Calculated properties

The (01-12) surface of Cr2Mn in P-3m1 was studied in r2SCAN+rVV10, where its work function φ equals 4.29 eV.
Within r2SCAN meta-GGA, the (112) surface of Fe5PdGa6 in Immm is found to have a work function φ of 4.39 eV.
Within r2SCAN meta-GGA, the (131) surface of Fe4CoB3 in Cmcm is found to have a work function φ of 5.02 eV.
Within r2SCAN meta-GGA, the (31-2) face of V3Ti2N5 in C2/m, no. 12 is found to have a work function φ of 3.17 eV.
The (100) surface of Mn3PdF8 in Cmmm was studied in r2SCAN+U, where its work function φ equals 6.07 eV.
The (12-1) face of Pt2Ni13 in P-1, no. 2 was studied in r2SCAN meta-GGA, where its work function φ equals 4.89 eV.
The (310) face of CoRe3 in Pm-3n, no. 223 (non-spin-polarized) was studied in GGA-PBEsol, where its work function φ equals 4.81 eV.
Within r2SCAN meta-GGA, the (110) face of MnTa in Pm-3m, no. 221 (non-spin-polarized) is found to have a work function φ of 4.73 eV.